First-principles data

16-formula-unit rock-salt MgO supercell with 2 Hf_Mg and 2 V_Mg, lowest arrangement found, stress-free, space group C2/m, pseudocubic axes a ≤ b ≤ c, single domain at 0 K and fixed strain | r²SCAN+rVV10 with PBEsol's Born charges and ε∞ (remark: not checked against measurements; r2SCAN+rVV10 misses the rise in permittivity seen in real (Be,Mg)O films) | permittivity between fields of ±1 MV/cm (along c): 13.1 | polarization induced by 1 MV/cm (along c): 1.07 μC/cm² | energy density stored at 1 MV/cm (along c): 0.53 J/cm³